Within r2SCAN+rVV10+SOC, HfSe5SnTeZr in Cm is found to have an energy of mixing ΔE_mix (reference states: Hf2SnSe5Te and Zr2SnSe5Te, both in space group Cm) of -0.981 meV/atom.